Calculated properties

| compound | system | functional | remark | result |
|---|---|---|---|---|
| a-HfO<sub>2</sub>/a-InGaZnO<sub>4</sub> interface with a nearby oxygen vacancy | 0.7 Å into the amorphous HfO2 from interface 2, total charge +2, reaction: H in the O vacancy + H on a nearby anion → the vacancy + H2 | DFT-HSE06 | one path at one site in one model; the reactants have a lower arrangement; not checked against measurements | forward reaction barrier 0.46 eV; ΔE<sub>rxn</sub> 0.14 eV |
| H-terminated Si(111) (one H per surface Si atom) | etch step (*Si)SiHCl2 + HF(g) → *SiH + SiHCl2F(g) (HF breaking the last Si-Si back bond), A<sub>cell</sub> = 1.15 nm² | rev-vdW-DF2//r²SCAN+rVV10 | not checked against measurements | E<sub>ads</sub> = E(surface + reactant) − E(surface) − E(reactant) -0.21 eV; relative energy of the separated products (separated reactants = 0) -0.93 eV; energy change on forming the adsorbed products from the separated reactants -1.15 eV; desorption energy E<sub>des</sub> of the volatile product 0.21 eV |
| interstitial H near the Si(001)/Si<sub>4</sub>O<sub>5</sub>N<sub>2</sub> interface | d = 0.9 Å into Si from interface 1, N-bonded (1) for q = +1, Si-bonded (1) for q = -1 | TASK | one site in one model; one charge is only metastable; a lower state of another sort isn't counted; its depth differs with its charge; the same calculation in HSE06 missed its lab check | E(+1/0) − E<sub>V</sub>, with E<sub>V</sub> of Si 1.22 eV |
| reaction Mo(cyclo[C(CH2CH2)CHCHCHCH])(EtCp)* → Mo(EtCp)* + cyclo[C(CH2CH2)CHCHCHCH]* on Mo(110) | - | r²SCAN+rVV10//rev-vdW-DF2 | this method puts whole depositions too far uphill | reaction energy with each species adsorbed separately -0.12 eV |
| the gas-phase reaction ZrI3 → ZrI2 + I | - | a collision-limit estimate on CCSD(T)//PBE0-D3(BJ) with Lindemann falloff | not checked against measurements; a ground state's spin is unsure | lg(k<sub>upper</sub> / s⁻¹) at 300 °C, 100 Pa of N<sub>2</sub> -19.3 |
| monoclinic HfO<sub>2</sub> | arsenic-for-hafnium substitution, M<sub>tot</sub> = 1 μ_B at q = -2, M<sub>tot</sub> = 0 μ_B at q = -3 | HISS | one charge is never the lowest (negative U); the same atoms are lower as another defect; such barriers missed their lab check, and real ones can be far lower | classical barrier to electron trapping by the defect in charge state -2, from configuration-coordinate curves 0.09 eV; Marcus activation energy for electron capture by the defect in charge state -2 0.08 eV |
| amorphous SiO<sub>2</sub> surface with an OH density of 4.1 nm⁻² | reaction O-H* + Hf(MeCp)2Me(OMe) → O-Hf(MeCp)2(OMe)* + CH4 (Hf(MeCp)2Me(OMe) = methoxo(methyl)bis(methylcyclopentadienyl)hafnium) at a full inhibitor layer of acetic acid (bound by AcOH + OH* → C2H3O2* + H2O; 3.4 per nm²), in-plane cell area 1.45 nm² | r²SCAN+rVV10 | not checked against measurements; a spectator ligand has slipped on or left its metal; one patch of a glass that a learned potential made; the slab has a lower form | ΔE, separated reactants → adsorbed products -1.01 eV; overall energy change of reaction from isolated reactants to isolated products -0.86 eV |
| gaseous GeFCl3 | name: trichlorofluorogermane | ωB97M-V//ωB97X-D3(BJ) | - | ΔE<sub>relax</sub> (cation, neutral geometry → cation geometry) -0.65 eV; ΔE for anion relaxation from the neutral equilibrium structure -1.42 eV |